Simulation summary

Within PBE0-D3(BJ)//ωB97X-D3(BJ), the gas-phase ion-pair formation e⁻ + Si(O)Me → SiMe⁺ + O⁻ + e⁻ (remark: not checked against measurements) is found to have a thermochemical threshold at 0 K of 11.73 eV.
Within CCSD(T)//ωB97X-D3(BJ), the gas-phase dissociative electron attachment e⁻ + PhNHMe → Ph⁻ + NHMe (parent molecule: N-methylaniline) (remark: not checked against measurements) is found to have a thermochemical threshold at 0 K of 3.15 eV.
Within r²SCAN+rVV10, the reaction [C2H5O]* + Hf(NMe2)4 → NMe2* + [C2H5O]Hf(NMe2)3 (Hf(NMe2)4 = tetrakis(dimethylamido)hafnium) at a full inhibitor layer of ethanol (bound by EtOH + OH* → C2H5O* + H2O; 5.9 per nm²), less one molecule per cell, on non-crystalline HfO₂ with 6.7 surface OH groups per square nanometer (1.19 nm² cell) (remark: not checked against measurements; one patch of a glass that a learned potential made) is found to have an adsorbed-product state energy with respect to the isolated reactants of -0.55 eV and a ΔE_rxn (separated reactants → separated products) of 0.28 eV.
Within PBE0-D3(BJ)//ωB97X-D3(BJ), gaseous InH3(SMe2) (name: (dimethyl sulfide)trihydridoindium) (remark: not checked against measurements) is found to have a vertical ionization energy of 9.31 eV, an AEA (anion consists of loosely bound fragments) of 0.26 eV and a VDE of the anion (dissociated into weakly bound fragments) of 3.61 eV.
Within RPBE//rev-vdW-DF2, adsorbed atomic O on (10-15)-oriented ruthenium precovered with 1.8 × 10¹⁴ EtCp ligands/cm² (1.69 nm² cell) (remark: the same calculation in rev-vdW-DF2 missed its lab check on clean surfaces; the clean surface's cell may differ in width) is found to have an E_ads − E_ads(clean surface), positive if weaker of -0.05 eV.
Within transition-state theory on RPBE//r²SCAN+rVV10, the reaction Si2H6(g) + H* → SiH3* + SiH4(g) (exchange with a surface group; the molecule's Si atom gives one of its own H atoms to the leaving group, and takes the surface's) at a surface Si atom on H-passivated Si(001)-(2×1) with one P atom immediately below the reaction site (2.36 nm² cell) (remark: not checked against measurements) is found to have a log10 of the gas-surface reaction rate in s⁻¹ per free site at a reactant gas pressure of 1 Torr and 400 °C of -12.7, a log10 of the gas-surface reaction rate in s⁻¹ per free site at a reactant gas pressure of 1 Torr and 600 °C of -9.1, a log10 of the gas-surface reaction rate in s⁻¹ per free site at a reactant gas pressure of 1 Torr and 800 °C of -6.9 and a log10 of the gas-surface reaction rate in s⁻¹ per free site at a reactant gas pressure of 1 Torr and 1000 °C of -5.3.
The recoil ejection of SiF3 from the surface of Si(111):H (1 H per top Si) + 3.5 HF/nm² (kick along the outward normal to the group SiF3 as a whole, which has 1 Si-Si bond to the surface and whose Si lies 0.93 Å below the highest atom, 1.15 nm² cell at 0 K) was studied in HSE06 on r²SCAN geometries (remark: the same calculation in r2SCAN missed its lab check on differences between elements' cohesive energies), where its single-point removal energy of neutral SiF₃ with no geometry optimization equals 3.15 eV.
Within rev-vdW-DF2, RuF₂ on the Al-terminated (100) surface of RuAl (remark: this method missed its lab check) is found to have a formation energy relative to Ru(s), HF(g) and H₂(g) of -1.36 eV.
CH₂CHCCH/MoSi₂(110) (tetragonal phase, Mo/Si-terminated) was studied in r²SCAN+rVV10//rev-vdW-DF2 (remark: the same calculation in rev-vdW-DF2 missed its lab check on binding energies), where its harmonic-oscillator adsorption free energy at 10 Pa, 200 °C equals -2.08 eV, its harmonic-oscillator adsorption free energy at 10 Pa, 300 °C equals -1.76 eV and its harmonic-oscillator adsorption free energy at 10 Pa, 400 °C equals -1.44 eV.
An In atom (bonded to 4 O; to 5 O without the defect; 3.63 Å from the defect) at an O vacancy holding one H (charge +1; as H on metal; the missing O was bonded to 4 In; nearest metals In at 2.1 Å, In at 2.2 Å, In at 2.3 Å, In at 2.6 Å and In at 3.5 Å) in amorphous phase of In-Ga-Zn-O with 10:1:1 cation stoichiometry was studied in HSE06 on r²SCAN geometries (remark: such values missed their lab check, which had only other elements; a learned potential made the glass), where its ¹¹⁵In nuclear quadrupole coupling constant (C_Q) equals -312 MHz.
Within RPBE//rev-vdW-DF2, C/RhAl(110) adlayer system with atomic C on the mixed Al/Rh termination (1.01 nm² cell) (remark: not checked against measurements; the surface itself rearranges; at best metastable in rev-vdW-DF2; lies above a mixture of thinner and denser layers in rev-vdW-DF2) is found to have an E_f per adsorbate at 8.9 nm⁻² (average, referenced to CH₄(g) and H₂(g)) of 3.76 eV.
Within harmonic transition-state theory on r²SCAN+rVV10//rev-vdW-DF2, CH₃CH₂CH₃* → CH₃CH₂CH₂* + H* on the Sc/Si-terminated ScSi(010) surface (lattice constants c < a < b) (remark: the same calculation in rev-vdW-DF2 missed its lab check on barriers; the program warned about an electronic state) is found to have a log10 of the forward rate coefficient in s⁻¹ at 200 °C of 1.2, a log10 of the forward rate coefficient in s⁻¹ at 300 °C of 3.2, a log10 of the forward rate coefficient in s⁻¹ at 400 °C of 4.6, a lg(k_rev/s⁻¹) at 300 °C, site-normalised, unit coverages of 2.0 and a log10 of the reaction probability per incident gas molecule at 300 °C of -8.4.